Calculated properties

At the PBE0-D3(BJ)//ωB97X-D3(BJ) level, gaseous RuO2(OH) (name: hydroxodioxoruthenium) (remark: not checked against measurements; the double hybrid and the other functionals disagree) shows a vertical ionization energy of 10.29 eV.